Fe1 Mn2 Sn1 in P4/mmm, #123
functional: LDA
computed electronic band gap: 0.0 eV